Calculated properties

wurtzite gallium(III) nitride (#186), As–vacancy defect pair (As_N–V_N), ground-state structure at each charge state q | hybrid DFT (HSE06) (remark: not checked against measurements) | change in formation energy at a hydrostatic volume change of -1.5% (charge -1, Fermi level at the valence band top): 289 meV | change in formation energy at a hydrostatic volume change of +1.5% (charge -1, Fermi level at the valence band top): -293 meV | change in formation energy at -2% biaxial strain in the (001) plane (charge -1, Fermi level at the valence band top): 338 meV | change in formation energy at +2% biaxial strain in the (001) plane (charge -1, Fermi level at the valence band top): -593 meV | change in formation energy at -1% strain under uniaxial stress along [100] in the most favourable orientation (charge -1, Fermi level at the valence band top): -76 meV | change in formation energy at +1% strain under uniaxial stress along [100] in the most favourable orientation (charge -1, Fermi level at the valence band top): -160 meV
diamond cubic elemental silicon, Os interstitial defect (Os_i), ground-state structure at each charge state q | hybrid DFT (HSE06) | change in formation energy at a hydrostatic volume change of -1.5% (charge +2, Fermi level at the valence band top): 24 meV | change in formation energy at a hydrostatic volume change of +1.5% (charge +2, Fermi level at the valence band top): -20 meV
low quartz (silicon dioxide), Al substitutional on Si (Al_Si), ground-state structure at each charge state q | hybrid DFT (HSE06) (remark: not checked against measurements) | change in formation energy at a hydrostatic volume change of -1.5% (charge -1, Fermi level at the valence band top): 32 meV | change in formation energy at a hydrostatic volume change of +1.5% (charge -1, Fermi level at the valence band top): -34 meV | change in formation energy at -2% biaxial strain in the (001) plane (charge -1, Fermi level at the valence band top): 89 meV | change in formation energy at +2% biaxial strain in the (001) plane (charge -1, Fermi level at the valence band top): -105 meV | change in formation energy at -1% strain under uniaxial stress along [100] in the most favourable orientation (charge -1, Fermi level at the valence band top): 5 meV | change in formation energy at +1% strain under uniaxial stress along [100] in the most favourable orientation (charge -1, Fermi level at the valence band top): -44 meV
wurtzite aluminium nitride, B–Si defect pair (B_Al–Si_Al), ground-state structure at each charge state q | hybrid DFT (HSE06) (remark: not checked against measurements) | change in formation energy at a hydrostatic volume change of -1.5% (charge -1, Fermi level at the valence band top): -103 meV | change in formation energy at a hydrostatic volume change of +1.5% (charge -1, Fermi level at the valence band top): 93 meV | change in formation energy at -2% biaxial strain in the (001) plane (charge -1, Fermi level at the valence band top): -65 meV | change in formation energy at +2% biaxial strain in the (001) plane (charge -1, Fermi level at the valence band top): -30 meV | change in formation energy at -1% strain under uniaxial stress along [100] in the most favourable orientation (charge -1, Fermi level at the valence band top): -92 meV | change in formation energy at +1% strain under uniaxial stress along [100] in the most favourable orientation (charge -1, Fermi level at the valence band top): -62 meV
cassiterite (stannic oxide), Y substitutional on Sn (Y_Sn), ground-state structure at each charge state q | hybrid DFT (HSE06) (remark: the supercell may bias an open shell's anisotropy; not checked against measurements) | change in formation energy at a hydrostatic volume change of -1.5% (charge +1, Fermi level at the valence band top): 216 meV | change in formation energy at a hydrostatic volume change of +1.5% (charge +1, Fermi level at the valence band top): -216 meV | change in formation energy at -2% biaxial strain in the (001) plane (charge +1, Fermi level at the valence band top): 284 meV | change in formation energy at +2% biaxial strain in the (001) plane (charge +1, Fermi level at the valence band top): -291 meV | change in formation energy at -1% strain under uniaxial stress along [100] (charge +1, Fermi level at the valence band top): 24 meV | change in formation energy at +1% strain under uniaxial stress along [100] (charge +1, Fermi level at the valence band top): -35 meV
cubic diamond (carbon), Cu on a lattice site (Cu_C), ground-state structure at each charge state q | hybrid DFT (HSE06) | change in formation energy at a hydrostatic volume change of -1.5% (charge -2, Fermi level at the valence band top): 430 meV | change in formation energy at a hydrostatic volume change of +1.5% (charge -2, Fermi level at the valence band top): -422 meV | change in formation energy at -2% biaxial strain in the (001) plane in the most favourable orientation (charge -2, Fermi level at the valence band top): 616 meV | change in formation energy at +2% biaxial strain in the (001) plane in the most favourable orientation (charge -2, Fermi level at the valence band top): -1707 meV | change in formation energy at -1% strain under uniaxial stress along [110] in the most favourable orientation (charge -2, Fermi level at the valence band top): 64 meV | change in formation energy at +1% strain under uniaxial stress along [110] in the most favourable orientation (charge -2, Fermi level at the valence band top): -428 meV
W (wolfram) (#229), Hf on a lattice site (Hf_W) | DFT (PBEsol) (remark: this method missed its lab check) | change in formation energy at a hydrostatic volume change of -1.5%: 100 meV | change in formation energy at a hydrostatic volume change of +1.5%: -102 meV | change in formation energy at -2% biaxial strain in the (110) plane: 149 meV | change in formation energy at +2% biaxial strain in the (110) plane: -168 meV | change in formation energy at -1% strain under uniaxial stress along [100]: 29 meV | change in formation energy at +1% strain under uniaxial stress along [100]: -30 meV
monoclinic ZrO2 (P21/c), Cl on O's site next to interstitial H, in its lowest form at each charge | hybrid DFT (HSE06) (remark: not checked against measurements) | change in formation energy at a hydrostatic volume change of -1.5% (charge +2, Fermi level at the valence band top): 78 meV | change in formation energy at a hydrostatic volume change of +1.5% (charge +2, Fermi level at the valence band top): -144 meV | change in formation energy at -2% biaxial strain in the (001) plane (charge +2, Fermi level at the valence band top): 441 meV | change in formation energy at +2% biaxial strain in the (001) plane (charge +2, Fermi level at the valence band top): -463 meV | change in formation energy at -1% strain under uniaxial stress along [100] (charge +2, Fermi level at the valence band top): -42 meV | change in formation energy at +1% strain under uniaxial stress along [100] (charge +2, Fermi level at the valence band top): 25 meV
cubic boron monoarsenide (#216), vacancy–H defect pair (V_B–H_i), ground-state structure at each charge state q | hybrid DFT (HSE06) (remark: not checked against measurements) | change in formation energy at a hydrostatic volume change of -1.5% (charge -2, Fermi level at the valence band top): 29 meV | change in formation energy at a hydrostatic volume change of +1.5% (charge -2, Fermi level at the valence band top): -37 meV | change in formation energy at +2% biaxial strain in the (001) plane in the most favourable orientation (charge -2, Fermi level at the valence band top): -492 meV | change in formation energy at +1% strain under uniaxial stress along [110] in the most favourable orientation (charge -2, Fermi level at the valence band top): -124 meV
β-trisilicon tetranitride (#176), C–O defect pair (C_N–O_i), ground-state structure at each charge state q | hybrid DFT (HSE06) (remark: not checked against measurements) | change in formation energy at a hydrostatic volume change of -1.5% (charge -1, Fermi level at the valence band top): 95 meV | change in formation energy at a hydrostatic volume change of +1.5% (charge -1, Fermi level at the valence band top): -99 meV | change in formation energy at -2% biaxial strain in the (001) plane (charge -1, Fermi level at the valence band top): 0 meV | change in formation energy at +2% biaxial strain in the (001) plane (charge -1, Fermi level at the valence band top): -31 meV | change in formation energy at -1% strain under uniaxial stress along [100] in the most favourable orientation (charge -1, Fermi level at the valence band top): -49 meV | change in formation energy at +1% strain under uniaxial stress along [100] in the most favourable orientation (charge -1, Fermi level at the valence band top): -33 meV
4H-carborundum, C–O defect pair (C_Si–O_C), ground-state structure at each charge state q | hybrid DFT (HSE06) (remark: not checked against measurements) | change in formation energy at a hydrostatic volume change of -1.5% (charge +2, Fermi level at the valence band top): -191 meV | change in formation energy at a hydrostatic volume change of +1.5% (charge +2, Fermi level at the valence band top): 184 meV | change in formation energy at -2% biaxial strain in the (001) plane (charge +2, Fermi level at the valence band top): -183 meV | change in formation energy at +2% biaxial strain in the (001) plane (charge +2, Fermi level at the valence band top): 425 meV | change in formation energy at -1% strain under uniaxial stress along [100] in the most favourable orientation (charge +2, Fermi level at the valence band top): -38 meV | change in formation energy at +1% strain under uniaxial stress along [100] in the most favourable orientation (charge +2, Fermi level at the valence band top): 68 meV
zinc-blende SiGe (#216), P–H defect pair (P_Si–H_i), atomically ordered alloy, global-minimum geometry for each charge state q | hybrid DFT (HSE06) (remark: not checked against measurements) | change in formation energy at a hydrostatic volume change of -1.5% (charge 0): 10 meV | change in formation energy at a hydrostatic volume change of +1.5% (charge 0): -13 meV | change in formation energy at -2% biaxial strain in the (001) plane in the most favourable orientation (charge 0): 7 meV | change in formation energy at +2% biaxial strain in the (001) plane in the most favourable orientation (charge 0): -32 meV | change in formation energy at -1% strain under uniaxial stress along [110] in the most favourable orientation (charge 0): -7 meV | change in formation energy at +1% strain under uniaxial stress along [110] in the most favourable orientation (charge 0): -17 meV
α-moly disilicide, Sn substitutional on Mo (Sn_Mo) | DFT (PBEsol) (remark: not checked against measurements) | change in formation energy at a hydrostatic volume change of -1.5%: 253 meV | change in formation energy at a hydrostatic volume change of +1.5%: -256 meV | change in formation energy at -2% biaxial strain in the (001) plane: 642 meV | change in formation energy at +2% biaxial strain in the (001) plane: -814 meV | change in formation energy at -1% strain under uniaxial stress along [100]: 118 meV | change in formation energy at +1% strain under uniaxial stress along [100]: -150 meV
C54 titanium disilicide, Al substitutional on Si (Al_Si) | DFT (PBEsol) (remark: not checked against measurements) | change in formation energy at a hydrostatic volume change of -1.5%: 51 meV | change in formation energy at a hydrostatic volume change of +1.5%: -50 meV | change in formation energy at -2% biaxial strain in the (001) plane: 92 meV | change in formation energy at +2% biaxial strain in the (001) plane: -82 meV | change in formation energy at -1% strain under uniaxial stress along [100]: 22 meV | change in formation energy at +1% strain under uniaxial stress along [100]: -22 meV
rock-salt TiN (Fm-3m), B on N's site | DFT (PBEsol) (remark: not checked against measurements) | change in formation energy at a hydrostatic volume change of -1.5%: 86 meV | change in formation energy at a hydrostatic volume change of +1.5%: -85 meV | change in formation energy at -2% biaxial strain in the (001) plane: 192 meV | change in formation energy at +2% biaxial strain in the (001) plane: -171 meV | change in formation energy at -1% strain under uniaxial stress along [100]: 40 meV | change in formation energy at +1% strain under uniaxial stress along [100]: -36 meV
MgO (magnesia) (#225), P substitutional on O (P_O), ground-state structure at each charge state q | hybrid DFT (HSE06) (remark: the supercell may bias an open shell's anisotropy; not checked against measurements) | change in formation energy at a hydrostatic volume change of -1.5% (charge +1, Fermi level at the valence band top): 297 meV | change in formation energy at a hydrostatic volume change of +1.5% (charge +1, Fermi level at the valence band top): -289 meV | change in formation energy at -2% biaxial strain in the (001) plane in the most favourable orientation (charge +1, Fermi level at the valence band top): 631 meV | change in formation energy at +2% biaxial strain in the (001) plane in the most favourable orientation (charge +1, Fermi level at the valence band top): -457 meV | change in formation energy at -1% strain under uniaxial stress along [110] in the most favourable orientation (charge +1, Fermi level at the valence band top): 122 meV | change in formation energy at +1% strain under uniaxial stress along [110] in the most favourable orientation (charge +1, Fermi level at the valence band top): -114 meV